Calculated properties

Crystal & Symmetry & Case & Theory & Remark & Lattice thermal conductivity within one 100 nm grain (a) [W/(m K)] & Lattice thermal conductivity within one 100 nm grain (b) [W/(m K)] & Lattice thermal conductivity within one 100 nm grain (c) [W/(m K)] \\
\hline
La₃BeScS₇ & P6₃, No. 173 & at T = 600 K & r²SCAN & - & 0.82 & 0.82 & 1.5 \\
Sr₂Zn₂O₂TeS & P3m1, No. 156 & at T = 300 K & r²SCAN & - & 3.0 & 3.0 & 1.2 \\
CaTaSbO₆ & P3̄1c, No. 163 & at T = 600 K & r²SCAN & - & 3.1 & 3.1 & 1.4 \\
Mn₂GeS₄ & Pnma, No. 62 & at T = 300 K & r²SCAN & - & 1.2 & 1.7 & 2.1 \\
Be₄Te₃Se & P4̄m2, No. 115 & at T = 600 K & r²SCAN & - & 12 & 12 & 7.5 \\
Sr2Si5N8 & Pmn21 & at 600 K & r²SCAN & - & 2.9 & 2.1 & 2.6 \\
BiCoSeO₆ & P3̄1c, No. 163 & at T = 600 K & r2SCAN+U & - & 3.9 & 3.9 & 2.5 \\
Pr₃WO₆(BO₃) & P6₃, No. 173 & at T = 300 K & r²SCAN & - & 1.8 & 1.8 & 2.0 \\
strontium thiogallate & Fddd, No. 70 & at T = 600 K & r²SCAN & - & 1.4 & 1.3 & 0.75 \\
Y₄N₂SeS₂ & C2/m, No. 12 & at T = 600 K & r²SCAN & - & 1.9 & 3.8 & 2.2 \\
DyPS₄ & I4₁/acd, No. 142 & at T = 600 K & r²SCAN & - & 0.68 & 0.68 & 0.76 \\
SnSe3 & P21/m & at 300 K & r2SCAN+rVV10 & - & 0.89 & 0.99 & 0.59 \\
Pt₂IrO₆ & C2/m, No. 12 & at T = 300 K & r2SCAN+rVV10 & - & 36 & 65 & 29 \\
chromium trifluoride & R3̄c, No. 167 & at T = 300 K & r2SCAN+U & - & 11 & 11 & 17 \\
MnP₂O₈ & C2/c, No. 15 & at T = 600 K & r2SCAN+U & - & 5.1 & 3.3 & 2.4 \\
barium yttrium oxide & Cmcm, No. 63 & at T = 300 K & r²SCAN & - & 7.4 & 3.2 & 3.5 \\
CuInW₂O₈ & C2/c, No. 15 & at T = 600 K & r²SCAN & - & 1.6 & 1.2 & 2.4 \\
Zr₂Pd₂InSb & I4̄2d, No. 122 & at T = 300 K & r²SCAN & - & 6.7 & 6.7 & 6.1 \\
Sr₂TcO₄ & I4/mmm, No. 139 & at T = 300 K & r²SCAN & - & 4.5 & 4.5 & 3.6 \\
Pt2SnO6 & C2/m & at 600 K & r2SCAN+rVV10 & - & 11 & 30 & 8.9 \\
CaSn₂O₅ & Cmcm, No. 63 & at T = 600 K & r²SCAN & - & 2.5 & 1.8 & 2.1 \\
SrScRuO6 & P312 & at 300 K & r²SCAN & metallic, and in good metals electrons carry most of the heat; the lattice part leaves out scattering by electrons, so may be too high & 2.1 & 2.1 & 1.4 \\
sarcopside ferrous orthophosphate & - & at T = 600 K & r2SCAN+U & - & 2.1 & 2.4 & 2.0 \\
Ca3Si2O7 & P21/c & at 300 K & r²SCAN & - & 1.7 & 1.4 & 1.5 \\